Computed values

Q: What does DD-RSH-CAM give for anatase titanium dioxide in I41/amd?
A: The theoretical energy band gap is 4.6 eV.
In experiments on it, the band gap is 3.2 eV (anatase).

Task: estimate the DFT-HSE06 result for Ru2InGa4Al in Pnnm.
Answer: theoretical energy band gap 0.3 eV

Q: What does DFT-HSE06 give for HfZr2TiO8 in P21?
A: The theoretical energy band gap is 4.1 eV.

Task: estimate the DFT-HSE06 result for boron oxide-I.
Answer: theoretical energy band gap 8.5 eV
Experimentally, it has a band gap of 9.0 eV (α, hexagonal).

Q: What does DFT-HSE06 give for Cu3AgP8 in P21?
A: The theoretical energy band gap is 1.5 eV.

Q: What does DFT-HSE06 give for Ca2Y2Sc2ZrTiO12 in Pc?
A: The theoretical energy band gap is 5.0 eV.

Q: What does GW (G0W0 from r2SCAN) give for BeGaAsTe in Pmn21 (start: r²SCAN)?
A: The theoretical energy band gap is 2.5 eV.

Q: What does DFT-HSE06 give for orthorhombic Y2TiO5?
A: The theoretical energy band gap is 5.2 eV.